Computed values

At the harmonic transition-state theory on optB88-vdW//rev-vdW-DF2 level, the reaction Ru(CH2CHCHCH2)(PhEt)* → Ru(CH2CHCHCH2)* + PhEt* on Ru(0001) precovered with 3.8 NH per nm² (1.59 nm² cell, PhEt: ethylbenzene) (remark: the same calculation in rev-vdW-DF2 missed its lab check on clean surfaces' barriers; may be too fast, as any rise to the separated fragments isn't counted) shows a log₁₀ of the reaction probability per gas-surface collision at 300 °C, without blocking by the layer of 0.0.

According to harmonic transition-state theory on optB88-vdW//rev-vdW-DF2, the reaction HCOOH* → HCOO* + H* on Mo(110) precovered with 5.3 Cl per nm² (1.12 nm² cell) (remark: the same calculation in rev-vdW-DF2 missed its lab check on clean surfaces' barriers; the barrier may be too high, as the path starts above the reactants' lowest state; the layer rearranges into a higher form than its reference, and a lower one may exist; any barrier to entering the layer is left out) has a log₁₀ of the reaction probability per gas-surface collision at 300 °C, without blocking by the layer of 0.0.